gaseous TiCp2Me, name: bis(cyclopentadienyl)(methyl)titanium by ωB97M-V//ωB97X-D3(BJ) -> Ti 3d contribution to the orbital from which the electron is removed in vertical ionisation 85 %, C 2p contribution to the orbital from which the electron is removed in vertical ionisation 7 %, Ti 4s contribution to the orbital from which the electron is removed in vertical ionisation 4 %, RMS radius of the orbital vacated by vertical ionization 1.3 angstrom
gaseous Ti(OH)3, name: trihydroxotitanium by ωB97M-V//ωB97X-D3(BJ) -> Ti 3d contribution to the orbital from which the electron is removed in vertical ionisation 76 %, Ti 4s contribution to the orbital from which the electron is removed in vertical ionisation 16 %, contribution from outside the free atoms' occupied shells to the orbital emptied by vertical ionisation 5 %, RMS radius of the orbital vacated by vertical ionization 1.2 angstrom